Calculated properties

- AgAl$_{5}$S$_{8}$ (F$\bar{4}$3m, #216): r2SCAN+rVV10 net magnetic moment μ 0.0 μB/atom
- PbCl2-type barium chlorobromide (Pnma, #62): r2SCAN+rVV10 incompressibility 36 GPa
- Ti$_{3}$SiN$_{2}$ (P6$_{3}$/mmc, #194), (20$\bar{2}$1) surface plane: DFT (r2SCAN) surface energy 1.8 J/m^2
- Cu3MgV4O14 (P1): r2SCAN+U with the gap of HSE06, with independent particles Im(ñ) of the film at 248 nm 0.57, index of refraction of the film at 248 nm 2.65
- Ti6InBi (Pm-3), (201) surface: DFT (r2SCAN) electron work function 4.0 eV
- Ge$_{3}$Sb$_{2}$O$_{9}$ (P6$_{3}$/m, #176): the Bethe-Salpeter equation for an X-ray absorption spectrum (on r2SCAN's bands) (remark: at one of O's 2 sites) Bethe–Salpeter O 1s photoabsorption cross section at the lowest-energy peak 2.22 Mb
- Ta$_{2}$Cr$_{3}$Si (P6$_{3}$/mmc, #194), (10$\bar{1}$3) surface plane, NSP calculation: DFT (r2SCAN) surface energy 3.4 J/m^2
- La$_{3}$SiSb (Cmmm, #65): r2SCAN+rVV10 mean atomic volume 31 Å³/atom